First-principles data

DD-PBE0 on HSE06 geometries gives an O–Ti defect pair (O_N–Ti_Al) in 2H-AlN (charge -1, spin 3/2, about C1 symmetry, nucleus: Al with 1 O at 1.80 Å and 3 N at 1.86 to 1.88 Å, 3.21 Å from the atom with the most spin) (remark: the isotropic part lacks core polarization) an isotropic ²⁷Al HFCC of 8.38 MHz and a b(²⁷Al) = (A_∥ − A_iso)/2 of 0.57 MHz.
r2SCAN on HSE06 geometries gives a F–F defect pair (F_O–F_O) in alpha-Al₂O₃ (charge -1, spin 1/2, about C1 symmetry, nucleus: Al with 5 O at 1.89 to 2.07 Å, 2.61 Å from the atom with the most spin) (remark: this charge is never the stable one; the isotropic part lacks core polarization) an isotropic ²⁷Al HFCC of 580 MHz and a b(²⁷Al) = (A_∥ − A_iso)/2 of 19.9 MHz.